DFT results

Task: estimate the r2SCAN+rVV10 result for the reaction SiH2* → SiH* + H* (decomposition of an adsorbed fragment; the group's H moves to a surface Ge atom that is bonded to its site) bridging neighbouring atoms of two dimers in one row (Ge and Ge) on (001)-(2×1) surface of Si with a Ge surface layer one atom thick, clean away from the reaction site (2.36 nm² surface cell) (remark: the reference surface relaxed to a lower form).
Answer: ZPE correction to Ea -0.09 eV and change in the calculated reaction energy on including ZPE -0.03 eV

Q: What does r2SCAN+rVV10 give for the reaction O-SiH2(NHtBu)* + H2O → O-SiH2(OH)* + tBuNH2 (co-reactant's ligand exchange; following O-H* + SiH2(NHtBu)2 → O-SiH2(NHtBu)* + tBuNH2; the grafted Si is bonded to one O of the surface) on amorphous SiO2 surface with an OH density of 4.1 nm⁻² (1.45 nm² surface cell) (remark: one patch of a glass that a learned potential made)?
A: The zero-point correction to Ea from the adsorbed state is -0.09 eV, the ZPE correction to the apparent activation barrier, measured from the separated reactants is 0.01 eV, the ZPE(adsorbed state before reaction) − ZPE(separated reactants) is 0.11 eV and the ZPE contribution to the overall reaction energy, with reactants and products both at infinite separation is 0.12 eV.

Task: estimate the r2SCAN+rVV10 result for the etch step (*Si)3SiH + HBr(g) → (*Si)3SiBr + H2(g) (HBr replacing H) on mono-H-terminated Si(111), one H per top-layer Si (1.15 nm² surface cell).
Answer: zero-point vibrational energy correction to the barrier from the adsorbed state -0.02 eV, zero-point vibrational energy correction to the TS energy, with separated reactants as the zero of energy 0.00 eV, ZPE correction to E_ads before reaction 0.02 eV and ZPE(separated products) − ZPE(separated reactants) -0.07 eV